Simulation summary

Crystal & Space group & System & Method & Remark & Result \\
\hline
Ca/Zr co-substituted wurtzite AlN with cation-site fractions of 8.33% Ca and 8.33% Zr & - & (0001) film at -1% biaxial strain, one quasi-random Al40Ca4Zr4N48 cell, lowest unconstrained path found for polarization reversal in 48 formula units & DFT (LDA) & not checked against measurements & barrier height for polarization switching 74.6 meV per formula unit \\
Si(SiH3)3-Cl + HF2⁻ (Si-Cl cleavage in water, cluster model of halogen-etched Si) & - & 1 further explicit water, etchant at 1 mol/L, associative path & PBE0-D3(BJ)/SMD//B3LYP-D4 & this method missed its lab check; with so few waters the separated reactants lie too high, so the etchant seems too reactive & Gibbs free energy of the reactant complex relative to the separated reactants at 25 °C 23.8 kJ mol⁻¹; ΔG‡(TS1) vs. separated reactants (Si–F formation, 25 °C) 27.2 kJ mol⁻¹; Gibbs free energy of the intermediate (adduct) relative to the separated reactants at 25 °C 0.3 kJ mol⁻¹; Gibbs free energy of the product complex relative to the separated reactants at 25 °C -11.1 kJ mol⁻¹ \\
amorphous In-Ga mixed oxide with a molar In-to-Ga ratio of 1:2 & - & In atom (bonded to 5 O; 2.54 Å from the defect) at an O vacancy (charge +2; the missing O was bonded to 1 In and 2 Ga; nearest metals Ga at 1.7 Å, Ga at 2.0 Å, In at 2.5 Å, Ga at 3.0 Å and Ga at 3.0 Å) & DFT-r2SCAN & such values missed their lab check, which had only other elements; a learned potential made the glass & C_Q(¹¹⁵In) 241 MHz; quadrupolar asymmetry 0.25 \\
MgO (magnesium monoxide) & - & H_i-Ti_Mg pair, charge 0, spin 1/2, about Cs symmetry, nucleus: O with 6 Mg at 2.03 to 2.19 Å and 1 H at 2.04 Å, 3.65 Å from the atom with the most spin & DD-PBE0 on HSE06 geometries & - & isotropic hyperfine parameter a for ¹⁷O 6.07 MHz; ¹⁷O anisotropic HFCC A_aniso (A∥ = A_iso + 2A_aniso) 0.86 MHz; C_Q(¹⁷O) 1.00 MHz; atomic spin population (Voronoi partitioning) -0.006 electrons \\
gaseous P(O)H & - & name: hydridooxophosphorus & G0W0@ωB97X-D3(BJ)//ωB97X-D3(BJ) & not checked against measurements & BE of occupied level 5 (levels counted from the highest, degeneracies grouped) 31.1 eV \\
single V adatom at a close-packed step on V(110) & - & - & RPBE & the same calculation in r2SCAN+rVV10 missed its lab check on barriers; functionals disagree on its spin & upper-terrace diffusion barrier (hopping) 0.119 eV; step-edge diffusion barrier (hopping along the step's foot) 0.204 eV; downhill hopping barrier across the step, from the upper edge 1.248 eV; excess energy of the hop-down transition state over the terrace-hop transition state 1.291 eV; E_ex for descent of the step (from the upper edge) 0.312 eV; E_ES (exchange), descent saddle relative to terrace saddle 0.355 eV \\
4H-carborundum & - & V_C-P_C pair, on the hexagonal site of C and the quasi-cubic site of C, net spin 0 μB at charge +1 and 1 μB at charge 0 & DFT-r2SCAN & one charge is never the lowest (negative U); such barriers missed their lab check, and real ones can be far lower & Marcus barrier for electron capture in charge state +1 0.02 eV; nonradiative hole capture barrier in the Marcus approximation, charge state 0 before capture 0.65 eV \\
amorphous Ga-Zn mixed oxide with a molar Ga-to-Zn ratio of 1:1 & - & O atom (bonded to 1 Ga and 2 Zn at 1.84 to 1.99 Å), defect-free, quenched sample 5 & HSE06 on r2SCAN geometries & such values missed their lab check; a learned potential made the glass & ¹⁷O QCC (C_Q) 4.64 MHz \\
alpha-Al2O3 & R-3c & Bi on Al's site, net spin 0 μB at charge 0 and 1 μB at charge -1 & DFT-HSE06 & such energies were too low in their lab check & vertical optical ionization energy, electron to the conduction band, initial charge state -1 2.61 eV; E_em for hole capture at q = -1 (vertical, if radiative) 5.50 eV \\
fluorinated β-Ga2O3(010), θ(F) = 11.6 nm⁻² & - & ligand transfer F* + AlCl(CH3)2 → CH3* + AlFCl(CH3), which hands CH3 to a top Ga atom (originally bonded to 3 F and 2 O; already with 1 CH3 in place of as many F), 1.37 nm² cell & r2SCAN+rVV10 & not checked against measurements; the ligand ends on another atom; the surface is metastable, as it has a lower form & reaction energy from the most strongly bound state found to the separated products 2.27 eV \\
reaction Ta(CH3)3Cl2* → Ta(CH2)(CH3)2Cl2* + H* on Si-terminated TaSi2(10-12) precovered with 6.5 CH3 per nm² & - & 1.53 nm² cell & optB88-vdW//rev-vdW-DF2 & the same calculation in rev-vdW-DF2 missed its lab check on clean surfaces' barriers; the surface itself rearranges; the layer rearranges into a higher form than its reference, and a lower one may exist; a lower path, on which other bonds change too, may exist; it binds differently on the clean surface & transition-state destabilization relative to the clean surface, both energies referenced to the gas (positive = less stable) 1.72 eV \\
monolayer of MoS2, then modified (added O: 8.6 per nm²) & - & recoil ejection of SO from the surface, kick along the outward normal to the group SO as a whole, which has 2 S-O bonds to the surface and whose S lies 3.25 Å below the highest atom, 1.40 nm² cell at 0 K & PBEsol on r2SCAN geometries & not checked against measurements & neutral SO removal energy at frozen geometry 4.70 eV \\